DFT results

compound & space group & method & formation energy per atom [eV atom⁻¹] \\
\hline
ZrNi$_{4}$Zn & F-43m & r²SCAN & -0.40 \\